Computed values

We ran r2SCAN on PbPd4(110) surface (space group No. 87) and found that its surface energy is 1.3 J/m².